{"compound": "gaseous LaCp", "system": "name: (cyclopentadienyl)lanthanum", "method": "B2GP-PLYP-D3(BJ)//ωB97X-D3(BJ)", "remark": "not checked against measurements; a ground state's spin is unsure; not a one-electron transition, so may not be a spectrum's first strong band", "vertical ionization energy [eV]": 4.91}
{"compound": "gaseous RhI4", "system": "name: rhodium tetraiodide", "method": "B2GP-PLYP-D3(BJ)//ωB97X-D3(BJ)", "remark": "not checked against measurements", "vertical ionization energy [eV]": 8.04}
{"compound": "gaseous SiMe2(SH)", "system": "name: dimethyl(sulfanyl)silicon", "method": "ωB97M-V//ωB97X-D3(BJ)", "remark": "not checked against measurements", "vertical ionization energy [eV]": 7.24, "first adiabatic ionization energy [eV]": 6.15, "VEA [eV]": 0.67, "adiabatic electron affinity [eV]": 1.47, "vertical detachment energy of the anion [eV]": 2.16}
{"compound": "gaseous ReH4", "system": "name: rhenium tetrahydride", "method": "PBE0-D3(BJ)//ωB97X-D3(BJ)", "remark": "not checked against measurements", "vertical ionization energy [eV]": 8.06, "first adiabatic ionization energy [eV]": 8.09, "VEA [eV]": 1.20, "adiabatic electron affinity [eV]": 1.46, "vertical detachment energy of the anion [eV]": 3.02}